When the N_O defect in amorphous InGaZnO4 (at an O site originally bonded to Zn at 1.97 Å, In at 2.06 Å, In at 2.20 Å, In at 2.21 Å, Fermi level at the conduction band minimum, against ½N2 and ½O2) is calculated with HSE06 (remark: a learned potential made the glass; not checked against measurements, and a related check on crystals missed; one site in one model), the E_form, charge state +1 is 6.60 eV and the E_form, charge state -1 is 3.76 eV. When the O-site F dopant in amorphous InGaZnO (In/Ga/Zn = 1/1/4) (at an O site originally bonded to Ga at 1.84 Å, Ga at 1.88 Å, Zn at 2.02 Å, Zn at 2.25 Å, Fermi level at the conduction band minimum, against ½F2 and ½O2) is calculated with HISS (remark: a learned potential made the glass; not checked against measurements; one site in one model; includes a lasting rearrangement of the glass), the E_form, charge state +1 is -0.55 eV and the E_form, charge state -1 is 0.72 eV. We ran RPBE//rev-vdW-DF2 on CH2C(O)CHC(CH2)O adsorbed on Rh(111) with a precoverage of 6.0 CO nm⁻² (1.01 nm² cell) (remark: the same calculation in rev-vdW-DF2 missed its lab check on clean surfaces) and found that its formation energy relative to CH4(g), H2O(g) and H2(g) is 8.15 eV and its change in adsorbate binding energy from the clean surface (positive = weakened, negative = strengthened) is 1.02 eV. When SiCH3 adsorbed on Si-terminated MnP-type RhSi(011) (axes b < a < c) is calculated with optB88-vdW//rev-vdW-DF2 (remark: the same calculation in rev-vdW-DF2 missed its lab check), the formation energy relative to CH4(g), SiH4(g) and H2(g) is -0.43 eV.